LaHf<sub>2</sub>Ir<sub>2</sub> in I4/mmm by PET-OMAD-S (machine-learned potential) (remark: without LO-TO splitting) -> top zone-centre optical mode 174 cm^-1
MgCdZnTe<sub>3</sub> in Cm by PET-OMat-S (machine-learned potential) (remark: without LO-TO splitting) -> top zone-centre optical mode 244 cm^-1
Nb<sub>2</sub>CrFe<sub>3</sub> in P6<sub>3</sub>/mmc by DFT (PBEsol) (remark: without LO-TO splitting) -> top zone-centre optical mode 330 cm^-1
ScAu<sub>2</sub>AgGa<sub>2</sub> in P-3m1 by DFT (PBEsol) (remark: without LO-TO splitting) -> top zone-centre optical mode 212 cm^-1
Co4CuAl5 in P4/mmm by DFT (PBEsol) (remark: without LO-TO splitting) -> top zone-centre optical mode 412 cm^-1
TiNbMo5 in Fmm2 by PET-OMAD-S (machine-learned potential) (remark: without LO-TO splitting) -> top zone-centre optical mode 250 cm^-1
Zr2TiNb2N5 in I4mm by SevenNet-0 (machine-learned potential) (remark: without LO-TO splitting) -> top zone-centre optical mode 608 cm^-1
Cu<sub>4</sub>GaTe<sub>5</sub> in R3m by PET-OMAD-S (machine-learned potential) (remark: without LO-TO splitting) -> top zone-centre optical mode 235 cm^-1
BiInSe3 in Pnma by DFT (PBEsol) (remark: without LO-TO splitting) -> top zone-centre optical mode 204 cm^-1
CaPdIn<sub>2</sub> in Cmcm by MACE-MPA-0 (machine-learned potential) (remark: without LO-TO splitting) -> top zone-centre optical mode 160 cm^-1
MnRh<sub>3</sub>Pt in P2<sub>1</sub>/m by DFT (r2SCAN) (remark: not the ground state; without LO-TO splitting) -> top zone-centre optical mode 237 cm^-1
RhNi<sub>4</sub>Al<sub>5</sub> in P4/mmm by DFT (PBEsol) (remark: without LO-TO splitting) -> top zone-centre optical mode 384 cm^-1
La<sub>3</sub>Rh<sub>2</sub>CuIn<sub>3</sub> in P-62m by DFT (PBEsol) (remark: without LO-TO splitting) -> top zone-centre optical mode 174 cm^-1
KLiCrO<sub>4</sub> in I-4 by PET-MAD-S 1.6 (machine-learned potential) (remark: without LO-TO splitting) -> top zone-centre optical mode 917 cm^-1
Ba2MgP2 in Cmc21 by PET-OMat-S (machine-learned potential) (remark: without LO-TO splitting) -> top zone-centre optical mode 287 cm^-1
Y2ScAu in Imm2 by PET-OMAD-S (machine-learned potential) (remark: without LO-TO splitting) -> top zone-centre optical mode 206 cm^-1